Computed values

InGaSb2 (space group C222), Si substituting for In, 1 in 8 by PET-OMat-S (machine-learned potential) -> substitutional energy 0.9 eV
SrSiO3 (space group Pm-3m, #221), Se_O, 1 out of 24 by LDA (remark: doubtful: it includes the strain energy of another functional's geometry) -> substitutional energy 8.3 eV
Cr3Si-type Mo3Al, Pd_Mo, 1 out of 24 by PBEsol -> substitutional energy 0.9 eV
Co2CuSi2 (space group P4/mbm), Au substituting for Co, 1 in 12 by PBEsol -> substitutional energy 2.6 eV